Calculated properties

PBE predicts that an oxygen atom occupying a nitrogen lattice site (ON) (next to 2 In and 4 Sc) in Sc<sub>4</sub>InN<sub>5</sub> (C2/m, monoclinic) (site fraction 1/15) has an a of 10.66 Å, a lattice parameter b of 3.223 Å, a c-axis length of 7.879 Å, an average distance from the dopant site to its 6 nearest neighbors of 2.334 Å and a ΔV<sub>atom</sub>/V<sub>atom</sub> of -0.145 %.
rev-vdW-DF2 predicts that a neutral cobalt antisite on the silicon site (CoSi) (4-fold site) in CoNiSi<sub>4</sub> (R-3m, rhombohedral) (24 atoms/cell) has a DOS within ~0.4 eV of E<sub>F</sub> of 0.394 states/eV per atom, a spin polarization around the Fermi energy of -11.03 %, a total magnetic moment per cell of 1.699 Bohr magnetons and a max. atomic spin moment m<sub>s</sub> of 1.169 Bohr magnetons.